Computed values

When the Ti-V-Ru-Ag compound TiV₄RuAg₂ (P4/nmm) is calculated with PBEsol, the E_f is -0.14 eV/atom.

When Ga_Ge in Sc₂Ge₃Br₁₂ (P-31m) is calculated with derived from HSE06, and from the study of a defect (r2SCAN+rVV10, against HSE06's band edges), the impurity acceptor level depth, measured from the closest band edge is 1.48 eV.

We ran r²SCAN on the Ta-Re compound Ta₂Re (I4/mmm) and found that its bulk elastic modulus is 263 GPa.

When CsAuTe (cesium gold telluride) (R-3) is calculated with HSE06, the calculated electronic band gap is 2.45 eV.

We ran r²SCAN on MgFe₂O₄ (magnesium ferrite) (P2/c) (element: O) and found that its formation energy of a surface O vacancy is 2.93 eV.

We ran r²SCAN on the Y-Co compound YCo (P6₃/mmc) and found that its net magnetic moment μ is 0.00 Bohr magnetons per atom. In experiments on YCo (amorphous), the saturation moment per atom is 0.3 μB (film, 4.2 K).

When FeNi₃Si₂P₁₀ (P-1) is calculated with r²SCAN, the theoretical density is 4.22 g/cm3, the E_compound − E_competing phases is 50 meV/atom, the cohesive energy of the solid is 4.20 eV/atom and the density of states at the Fermi energy is 0.11 per eV per atom.

We ran r²SCAN on ScAsO3 (Pnma) and found that its volume is 11.9 A^3/atom.

We ran r²SCAN on the (01-11) surface of La4O4TeSe (P-3m1) and found that its E_surf is 0.64 J/m2.

When the (111) face of LuBiO₄ (lutetium bismuth oxide) (P4/nbm) is calculated with r2SCAN+rVV10 (remark: a learned potential puts a cut that couldn't be used 0.12 J/m² lower), the ionization energy (IE) calculated with a semilocal XC functional is 7.28 eV and the semilocal EA is 6.32 eV.

When CuTaF6 (R-3) is calculated with r²SCAN, the E_f is -2.91 eV/atom.

When LiLa₂LuSi₂O₈F₂ (P2₁) is calculated with PBE0, the volume is 12.8 A^3/atom.

When CoIrSi (cobalt iridium silicide) (Pnma) is calculated with r²SCAN, the theoretical density is 12.66 g/cm3, the E_compound − E_competing phases is 33 meV/atom, the cohesive energy of the solid is 5.96 eV/atom and the density of states at the Fermi energy is 0.47 per eV per atom.

We ran r²SCAN on PbO (lead(II) oxide) (Pnma) and found that its theoretical density is 9.23 g/cm3 and its cohesive energy of the solid is 4.03 eV/atom. As measured, PbO (phase not stated) has a density of 9.53 g/cm³ and a cohesive energy of 661.5 kJ/mol, or 3.428 eV per atom (298.15 K, atomisation enthalpy at 298 K).

We ran HSE06 on PdF2 (Pbca) and found that its calculated minimum vertical gap between the valence and conduction bands is 2.88 eV, its calculated band gap including spin-orbit coupling is 2.80 eV, its theoretical density is 5.04 g/cm3 and its E_compound − E_competing phases is 14 meV/atom. In experiments on PdF2 (phase not stated), the density is 5.8 g/cm³ (293 K).

When Na₁₅Mg₄Al₇Sn₄O₃₀ (C2) is calculated with r²SCAN, the volume is 10.4 A^3/atom.